Computed values

formula  space group  functional  remark  heat of formation [eV/atom]
MgHgIn2F10  P-1, No. 2  LDA  doubtful: it includes the strain energy of another functional's geometry  -2.5